Formula & Space group & Theory & Mean Rh–neighbor distance (3 nearest neighbors) [angstrom] \\
\hline
Sr3RhC3P2N & Pm & r²SCAN & 1.883 \\